{"compound": "CaMgHg₂Te₄ (calcium magnesium mercury telluride)", "space_group": "No. 121", "method": "a learned potential, on a structure that the potential relaxed and DFT didn't", "MLIP-relaxed volume (no DFT relaxation) [Å³/atom]": 35.75, "MLIP formation energy (MLIP-relaxed structure, no DFT relaxation) [eV/atom]": -0.723, "energy relative to competing phases from a machine-learning potential, on a geometry optimized with the potential but not with DFT [meV/atom]": 119}
{"compound": "intermetallic Mg₄Zr₅", "space_group": "No. 229", "method": "a learned potential, on a structure that the potential relaxed and DFT didn't", "MLIP-relaxed volume (no DFT relaxation) [Å³/atom]": 22.34, "MLIP formation energy (MLIP-relaxed structure, no DFT relaxation) [eV/atom]": 0.135, "energy relative to competing phases from a machine-learning potential, on a geometry optimized with the potential but not with DFT [meV/atom]": 142}
{"compound": "intermetallic KPtGa₆", "space_group": "No. 123", "method": "a learned potential, on a structure that the potential relaxed and DFT didn't", "MLIP-relaxed volume (no DFT relaxation) [Å³/atom]": 19.82, "MLIP formation energy (MLIP-relaxed structure, no DFT relaxation) [eV/atom]": -0.324, "energy relative to competing phases from a machine-learning potential, on a geometry optimized with the potential but not with DFT [meV/atom]": 13}